{"formula": "reaction Ru(Me-amd)* → Ru* + Me-amd* on Al/Ru-terminated RuAl(110)", "case": "Me-amd: N,N'-dimethylacetamidinate", "xc": "optB88-vdW//rev-vdW-DF2", "remark": "this method puts whole depositions too far uphill", "energy change of the surface reaction, each species adsorbed on its own [eV]": 0.16}
{"formula": "As1 In1", "sg": "F-43m", "case": "relaxed [100] tensile loading at a fixed hydrostatic pressure of −2 GPa, stress and strain measured from equilibrium at that pressure", "xc": "r²SCAN", "separation of the indium–arsenic neighbours most extended by the load at 12.5% applied tensile strain [angstrom]": 2.741, "separation of the indium–arsenic neighbours most extended by the load at 15% applied tensile strain [angstrom]": 2.758, "separation of the indium–arsenic neighbours most extended by the load at 17.5% applied tensile strain [angstrom]": 2.777, "separation of the indium–arsenic neighbours most extended by the load at 20% applied tensile strain [angstrom]": 2.797, "separation of the indium–arsenic neighbours most extended by the load at 22.5% applied tensile strain [angstrom]": 2.818, "separation of the indium–arsenic neighbours most extended by the load at 25% applied tensile strain [angstrom]": 2.839}
{"formula": "amorphous In-Ga-Zn oxide (In:Ga:Zn = 1:3:2)", "case": "Zn atom (bonded to 4 O; 3.36 Å from the defect) at interstitial H (charge -1; as H on metal; nearest metals Zn at 1.8 Å, In at 2.0 Å, Zn at 2.6 Å, Ga at 2.8 Å and Ga at 2.9 Å)", "xc": "r²SCAN", "remark": "such values missed their lab check; a learned potential made the glass; usually not the lowest form at this charge", "QCC C_Q for Zn-67 [MHz]": 50.9, "asymmetry η_Q of the quadrupole coupling tensor": 0.06}
{"formula": "CdSe", "sg": "P63mc", "case": "As on Se's site at the I2 stacking fault on (0001), charge -1", "xc": "HSE06 on r²SCAN geometries (VASP)", "remark": "not checked against measurements; uncertain by about 0.01 eV from the potential step across the fault", "dopant segregation energy at the site closest to the fault plane, taken from the side of the polar fault with the lower dopant energy, negative values meaning segregation is favored [eV]": 0.014, "dopant segregation energy at the most favorable site near the fault, taken from the side of the polar fault with the lower dopant energy, negative values meaning segregation is favored [eV]": -0.004}
{"formula": "B in place of Si at the coincident-lattice interface between the Si-terminated (111) face of CoSi2 and the (110) face of bcc Ta", "case": "1 solute per 1.22 nm², 5:8 surface unit cell match, twist angle 24.7°, Ta strain 0.5% and -1.5%", "xc": "RPBE", "remark": "not checked against measurements; an idealized interface, with no sites tried inside the Ta", "segregation energy at the most stable site, relative to a substitutional site in bulk CoSi2 (negative = favorable segregation) [eV]": -1.20}
{"formula": "uncovered β-Ga2O3 (010) surface", "case": "ordered monolayer of the phosphonic acid C18H39O3P (R-PO(OH)2 → RPO3H* + H*, R = octadecyl, H* on a surface anion), 1-molecule cell, 1.46 molecules/nm²", "xc": "BEEF-vdW on rev-vdW-DF2 geometries", "remark": "not checked against measurements; the uncoated surface has a lower, rebuilt form; protons moved, so the layer isn't quite the equation's product", "grafting energy per molecule from the vapour onto the ungrafted surface (favourable when negative) [eV]": -4.88}
{"formula": "bare Co(0001)", "case": "C atom (bonded to N and 2 C) of intact adsorbed benzotriazole, coverage 1.19 per nm²", "xc": "r²SCAN ΔSCF on r²SCAN+rVV10 geometries", "remark": "not checked against measurements", "core-level C 1s binding-energy shift (relative to C bonded to N and 2 C in gaseous benzotriazole, 1.36, 1.39 and 1.41 Å from its heavy neighbours, after adding the adsorbate-free surface's work function) [eV]": -0.82, "initial-state part of the C 1s shift (relative to C bonded to N and 2 C in gaseous benzotriazole, 1.36, 1.39 and 1.41 Å from its heavy neighbours, after adding the adsorbate-free surface's work function) [eV]": 2.09, "final-state (screening) part of the C 1s shift (relative to C bonded to N and 2 C in gaseous benzotriazole, 1.36, 1.39 and 1.41 Å from its heavy neighbours, after adding the adsorbate-free surface's work function) [eV]": -2.91}
{"formula": "transition state of the gas-phase silylation Ti(CH3)2Cp2 + SiH4 → Ti(SiH3)(CH3)Cp2 + CH4", "case": "reaction path with 2S+1 = 1", "xc": "ωB97X-D3(BJ)", "unsigned imaginary frequency ν_i [cm-1]": 715, "titanium–hydrogen interatomic distance for the additional bond joining the reactants [angstrom]": 1.74, "Ti-H MBO (additional reactant–reactant bond)": 0.32, "carbon–silicon interatomic distance for the additional bond joining the reactants [angstrom]": 2.53, "C-Si MBO (additional reactant–reactant bond)": 0.19, "Hirshfeld partial charge summed over the first reactant's atoms [e]": 0.07}
{"formula": "reaction Rh(MeCp)(chd)* → Rh(chd)* + (MeCp)* on Rh(211) precovered with 7.9 O per nm²", "case": "1.78 nm² cell, chd: 1,3-cyclohexadiene", "xc": "rev-vdW-DF2", "remark": "this method missed its lab check on clean surfaces' barriers; the layer rearranges into a higher form than its reference, and a lower one may exist", "saddle-point energy with respect to the gaseous reactant [eV]": -0.94}
{"formula": "monoclinic HfO2", "sg": "P2_1/c", "case": "complex of substitutional carbon on the oxygen site and substitutional tungsten on the hafnium site, charge -2, spin 1, on the O site with 4 Hf at a mean 2.20 Å, about C1 symmetry, nucleus: O with 3 Hf at 2.10 to 2.23 Å and 1 W at 2.17 Å, 2.17 Å from the atom with the most spin", "xc": "HSE", "isotropic hyperfine parameter a for ¹⁷O [MHz]": -1.43, "A_dip(¹⁷O) (A∥ = A_iso + 2A_dip) [MHz]": -2.31, "¹⁷O quadrupole coupling constant [MHz]": -1.70, "asymmetry of the EFG tensor": 0.25, "spin density integrated over the atom's Voronoi cell [electrons]": 0.053, "integrated p spin density inside the atomic PAW sphere [electrons]": 0.012}
{"formula": "the reaction Al(CH3)2Cl* → Al(CH3)2* + Cl* on Al-terminated θ-CuAl2(001) precovered with 8.2 Cl per nm²", "case": "1.46 nm² cell", "xc": "optB88-vdW//rev-vdW-DF2", "remark": "the same calculation in rev-vdW-DF2 missed its lab check on clean surfaces' barriers; the surface itself rearranges; the layer rearranges into a higher form than its reference, and a lower one may exist; only an estimate, as no saddle converged", "activation barrier relative to the adsorbed reactant [eV]": 1.47, "saddle-point energy with respect to the gaseous reactant [eV]": 0.88}
{"formula": "the gas-phase dissociative ionization e⁻ + SiF3(hmds) → SiF3 + hmds⁺ (rearranged) + 2 e⁻", "case": "hmds: bis(trimethylsilyl)amido", "xc": "B2GP-PLYP-D3(BJ)//ωB97X-D3(BJ)", "remark": "not checked against measurements", "thermodynamic threshold (T = 0 K) [eV]": 10.94}
{"formula": "substitutional carbon defect (C_Si) near the Al2O3-on-SiC interface (4H polytype, (0001) plane)", "case": "in 4H-SiC at 1.0 Å from interface 1, the Si-face (0001) side contacting Al2O3, (3C, 1O)-coordinated site", "xc": "TASK", "remark": "one site in one model; includes a wider rearrangement of the stack; the same calculation in HSE06 missed its lab check", "U_eff (q = +1) [eV]": 0.60, "U_eff (q = 0) [eV]": 3.61}
{"formula": "H/4H-SiC(000-1) at a coverage of one H on every surface C site", "case": "etch step (*Si)CH3 + *Si-H → *Si-*Si + CH4(g) (CH4 leaving, with a neighbour's H; once the site has reacted with 2 H2), cell area 0.98 nm²", "xc": "transition-state theory on r²SCAN+rVV10", "remark": "this method missed its lab check on barriers; on the hexagonally stacked one of this polytype's two terraces", "lg(k/s⁻¹) for surmounting the energy barrier at 25 °C": -8.2, "lg(k/s⁻¹) for surmounting the energy barrier at 250 °C": 1.4, "lg(k/s⁻¹) for surmounting the energy barrier at 600 °C": 6.5}
{"formula": "amorphous In-Ga oxide (In:Ga = 1:2)", "case": "O atom (bonded to 2 In and 1 Ga; 3.88 Å from the defect) at interstitial H (charge +1; as a hydroxyl; nearest metals Ga at 2.5 Å, In at 2.9 Å, In at 2.9 Å, Ga at 3.0 Å and Ga at 3.2 Å)", "xc": "r²SCAN", "remark": "such values missed their lab check; a learned potential made the glass; the structure isn't a minimum in HSE06", "NQCC C_Q for ¹⁷O [MHz]": 5.45, "asymmetry η_Q of the quadrupole coupling tensor": 0.20}
{"formula": "the aqueous cleavage of the Al-O bond of Al(OH)F(H2O)-OAl(OH)2(H2O) (a cluster model of Al2O3) by HF", "case": "3 further explicit waters, etchant at 1 mol/L, a path on which the metal first binds the new group", "xc": "ωB97M-V/SMD//B3LYP-D4", "remark": "this method missed its lab check; includes the metal's uptake of water; the metal may hold too few waters; forms with a further bridge, which can be much lower, were left out", "G_rel of the 1st TS (forming Al–F bond, 25 °C, zero at separated reactants) [kJ/mol]": -10.6}
{"formula": "gaseous Co(NH2)(iPr-amd)", "case": "name: amido(N,N'-diisopropylacetamidinato)cobalt", "xc": "G0W0@ωB97X-D3(BJ)//ωB97X-D3(BJ)", "remark": "not checked against measurements", "BE of occupied level 25 (levels counted from the highest, degeneracies grouped) [eV]": 13.4, "BE of occupied level 26 (levels counted from the highest, degeneracies grouped) [eV]": 13.5, "BE of occupied level 27 (levels counted from the highest, degeneracies grouped) [eV]": 13.5, "BE of occupied level 28 (levels counted from the highest, degeneracies grouped) [eV]": 13.6, "BE of occupied level 29 (levels counted from the highest, degeneracies grouped) [eV]": 13.8, "BE of occupied level 30 (levels counted from the highest, degeneracies grouped) [eV]": 14.0}
{"formula": "β-ZrF4 (100) facet", "case": "reaction Zr* + 4 F* + 4 CH3COOH(g) → Zr vacancy + Zr(CH3COO)4(g) + 4 HF(g) at a top Zr atom (originally bonded to 6 F), 1.54 nm² supercell", "xc": "rev-vdW-DF2//r²SCAN+rVV10", "remark": "r2SCAN+rVV10 missed its lab check on which materials etch", "overall reaction energy per atom removed [eV]": 3.22}
{"formula": "amorphous In-Ga-Zn-O (In:Ga:Zn = 2:3:1)", "case": "H atom (neighbours Zn at 1.69 Å (which has 3 O), Ga at 1.76 Å (4 O); nearest O at 2.56 and 2.65 Å) at an O vacancy holding one H (charge 0; as H on metal; the missing O was bonded to 1 In, 1 Ga and 1 Zn; nearest metals Ga at 1.9 Å, Zn at 2.0 Å, In at 2.1 Å, In at 3.2 Å and In at 3.2 Å)", "xc": "LAK on r²SCAN geometries", "remark": "not checked against measurements; a learned potential made the glass; it may ionize in a larger cell; this form is never the stable one in HSE06", "isotropic hyperfine coupling a_iso(¹H) [MHz]": 61.7, "principal hyperfine parameter A_ii of ¹H (smallest in magnitude) [MHz]": 54.2, "¹H HFCC (intermediate-magnitude principal component) [MHz]": 55.9, "principal hyperfine parameter A_ii of ¹H (largest in magnitude) [MHz]": 75.0}
{"formula": "corundum (Al2O3)", "case": "complex of substitutional calcium on the aluminum site and an oxygen vacancy, charge +2, spin 1/2, about C1 symmetry, nucleus: O with 4 Al at 1.87 to 2.01 Å, 2.52 Å from the atom with the most spin", "xc": "r²SCAN on HSE06 geometries", "¹⁷O quadrupole coupling constant [MHz]": -0.98, "spin density integrated over the atom's Voronoi cell [electrons]": 0.123}
{"formula": "amorphous HfO2 film on amorphous InGaZnO4", "case": "O atom (bonded to 1 Zn at 1.91 Å and 2 In at 2.04 to 2.14 Å; 5.2 Å from the defect's centre; 5.3 Å into the amorphous InGaZnO4 from the interface) at a Ga vacancy with added 2 H (charge +2; spin moment 1 μB; 2.3 Å into the amorphous InGaZnO4 from the interface) in a stack", "xc": "r²SCAN ΔSCF on HSE06 geometries", "remark": "atoms' shifts narrowly missed their lab check; one small model of the interface; the mean of any spin-split line; includes a wider rearrangement of the stack; atoms move off their sites", "ΔBE(O 1s) vs. the interior mean of defect-free amorphous InGaZnO4 [eV]": -0.51}
{"formula": "H-covered Ge(100)-p(2×1) with all dimers doubly occupied (one H per dimer Ge)", "case": "F atom (bonded to Ge of the surface) of reacted NF3 (split into F2N (on Ge) and F (on Ge)), coverage = 0.78/nm2", "xc": "r²SCAN on r²SCAN+rVV10 geometries", "remark": "other products may be lower", "Bader atomic charge q(F) in the electronic ground state [e]": -0.74, "Bader charge of F with the core hole (hole charge included) [e]": -0.02, "increase in the adsorbate's Bader electron population with the core hole (an overestimate of the charge transfer)": 0.26}
{"formula": "elementary step SiH4(ads) + Cl(ads) → SiH3(ads) + HCl(ads) on tetragonal MoSi2(112) (Si termination) precovered with 8.1 Cl nm⁻²", "case": "supercell area of 1.24 nm²", "xc": "harmonic transition-state theory on RPBE//rev-vdW-DF2", "remark": "the surface itself rearranges; the layer has a lower arrangement that the search missed; the barrier may be too high, as the path starts above the reactants' lowest state; the layer rearranges into a higher form than its reference, and a lower one may exist; may include a further rebuilding of the surface", "log10 of the forward rate constant in s⁻¹ at 200 °C, per site at unit coverages": -12.0, "log10 of the forward rate constant in s⁻¹ at 300 °C, per site at unit coverages": -7.9, "log10 of the forward rate constant in s⁻¹ at 400 °C, per site at unit coverages": -4.9}
{"formula": "Si2 W1", "sg": "I4/mmm", "case": "vacancy-mediated yttrium diffusion, W sublattice, paired with V_W, rich limits at the elemental references or the onset of spontaneous vacancy formation, other compounds not considered", "xc": "optB86b-vdW on r²SCAN geometries", "remark": "the same calculation in r2SCAN missed its lab check; may not be converged with the cell's size; an upper bound; diffusion in real samples may be far faster", "diffusion activation energy at the equilibrium vacancy concentration under W-rich conditions [eV]": 8.44, "diffusion activation energy at the equilibrium vacancy concentration under Si-rich conditions [eV]": 7.52}